First-principles data

At the GGA-PBE level, Ba2SiN2Cl2 in #12 (under 2 GPa pressure) (remark: doubtful) shows a mean distance from the Ba site to its 3 nearest neighbours of 2.718 Å.